First-principles data

Cu1 Mo1 O6 Te1 (P21212, #18)
functional: r²SCAN+U+rVV10
size of the spin moment per copper atom with spin-orbit interaction included: 0.74 μ_B
net spin magnetic moment including spin–orbit interaction: 1.00 μB per formula unit

Mg14FeSn (P-6m2)
functional: r²SCAN
size of the spin moment per iron atom with spin-orbit interaction included: 3.15 μ_B
net spin magnetic moment including spin–orbit interaction: 2.32 μB per formula unit

Tl2CuCrSe4 (C2/c)
functional: r²SCAN+rVV10
size of the spin moment per chromium atom with spin-orbit interaction included: 1.58 μ_B
net spin magnetic moment including spin–orbit interaction: 1.00 μB per formula unit

Ir1 Ni1 V1 (Cm, #8)
functional: r²SCAN
size of the spin moment per vanadium atom with spin-orbit interaction included: 0.24 μ_B